Simulation summary

Q: What does HSE06 give for YHfSbO6 (space group P-31c)?
A: The calculated VBM–CBM gap is 5.49 eV.

Q: What does HSE06 give for triclinic MnFe(BO3)2 (space group P-1)?
A: The calculated VBM–CBM gap is 2.02 eV.